Simulation summary

DFT-PBE gives a neutral Zn-site vacancy (site 2 of 2) in MnZnO2 (#1) (32-atom cell, from the pure elements) a formation energy of 1.91 eV.
vdW-DF2 gives a neutral Au vacancy (next to 2 Ag, 6 Au and 3 In) in Au3AgIn (P3m1) (30-atom cell, from the pure elements) (remark: doubtful: it includes the strain energy of another functional's geometry) a formation energy of -1.29 eV.
vdW-DF gives a neutral Cl vacancy (site 4 of 6) in Li5CuCl6 (P3m1) (36-atom cell, from the pure elements) (remark: doubtful: it includes the strain energy of another functional's geometry) a formation energy of 4.45 eV.
DFT (LDA) gives a neutral Ba-site vacancy in cubic BaSnO3 (35-atom cell, from the pure elements) (remark: doubtful: it includes the strain energy of another functional's geometry) a formation energy of 10.06 eV.
DFT-r2SCAN gives a neutral Ti vacancy (site 3 of 3) in Ti3NbCN3 (R3m) (32-atom cell, from the pure elements) (remark: doubtful: it includes the strain energy of another functional's geometry) a formation energy of 3.66 eV.
When Ni (fcc, Fm-3m) is measured, the vacancy formation energy is 1.7 eV. PET-OMat-S (machine-learned potential) predicts that a neutral monovacancy in fcc Ni (27-atom cell, from the pure elements) has a formation energy of 1.57 eV.
DFT (LDA) gives neutral H in an interstitial position in FeB-type TiSi (32-atom cell, Si-rich) (remark: doubtful: it includes the strain energy of another functional's geometry) a formation energy of -0.23 eV.
DFT-PBEsol gives a neutral N-site vacancy in osbornite (TiN) (32-atom cell, Ti-rich) a formation energy of -0.98 eV.
DFT-PBE gives a neutral N-site vacancy (site 2 of 2) in delta3-MoN (32-atom cell, N-rich) a formation energy of 1.72 eV.
DFT-r2SCAN predicts that a neutral Br-site vacancy in CsKPdBr4 (#47) (28-atom cell, from the pure elements) (remark: doubtful: it includes the strain energy of another functional's geometry) has a formation energy of 2.20 eV.
DFT-PBEsol gives a neutral O-site vacancy (next to 1 Nb and 2 Ti) in NbWTi2O8 (#65) (24-atom cell, from the pure elements) a formation energy of 6.03 eV.
DFT-r2SCAN predicts that neutral O in an interstitial position in SnGe7 (#215) (32-atom cell, Ge-rich) (remark: doubtful: it includes the strain energy of another functional's geometry) has a formation energy of -1.70 eV.
vdW-DF-cx gives a neutral Ni antisite on the Si site in delta-Ni2Si (24-atom cell, Ni-rich) (remark: doubtful: it includes the strain energy of another functional's geometry) a formation energy of 0.01 eV.
DFT-PBEsol predicts that a neutral Si-site vacancy (site 4 of 4) in GeSi4C (#156) (24-atom cell, from the pure elements) has a formation energy of 0.99 eV.
DFT (LDA) gives a neutral P-site vacancy (site 2 of 5) in In4AlP5 (#8) (30-atom cell, from the pure elements) (remark: doubtful: it includes the strain energy of another functional's geometry) a formation energy of 2.62 eV.
MACE-MPA-0 (machine-learned potential) predicts that a neutral P-on-Al antisite (3-fold site) in Al2NP (R3m) (28-atom cell, from the pure elements) has a formation energy of 3.04 eV.
DFT-PBEsol predicts that a neutral O-site vacancy (next to 3 Si) in SnSi3O8 (#65) (24-atom cell, from the pure elements) has a formation energy of 6.19 eV.
SevenNet-0 (machine-learned potential) predicts that neutral F in an interstitial position in rock-salt SnTe (32-atom cell, Te-rich) has a formation energy of -2.35 eV.
DFT-r2SCAN gives a neutral Si self-interstitial in GeSi2N4 (#9) (28-atom cell, from the pure elements) (remark: doubtful: it includes the strain energy of another functional's geometry) a formation energy of 7.59 eV.
DFT-PBE predicts that a neutral Li antisite on the Zn site in Li4Zn4As3P (#215) (24-atom cell, from the pure elements) (remark: doubtful: it includes the strain energy of another functional's geometry) has a formation energy of -0.17 eV.
DFT-PBEsol predicts that a neutral Co-on-Ti antisite in TiCo2Al (P4/mmm) (32-atom cell, from the pure elements) has a formation energy of 1.36 eV.
PET-OMat-S+D3(BJ) (machine-learned potential) predicts that a neutral Zn-site vacancy in B1 ZnO (32-atom cell, Zn-rich) has a formation energy of 3.73 eV.
DFT-r2SCAN gives a neutral Ni-site vacancy (site 1 of 2) in Ni3Al5 (#12) (32-atom cell, Al-rich) (remark: doubtful: it includes the strain energy of another functional's geometry) a formation energy of 1.09 eV.
DFT-PBE predicts that a neutral S interstitial in MnS (I-4m2) (32-atom cell, Mn-rich) has a formation energy of 2.81 eV.